{"formula": "α-cristobalite SiO2(101) with 4.9 single silanols per nm²", "case": "reaction O-InMe(dmp)* + O3 → O-In(dmp)(OOOMe)* (oxidant's insertion; following O-H* + InMe2(dmp) → O-InMe(dmp)* + CH4; the grafted In is bonded to one O of the surface; dmp = 3-dimethylaminopropyl), 1.63 nm² cell", "xc": "HSE06-D3(BJ)//r2SCAN+rVV10", "remark": "not checked against measurements; an electron probably moves on adsorption; the surface has already gained unpaired spins", "adsorption energy before reaction (negative if bound) [eV]": -0.40}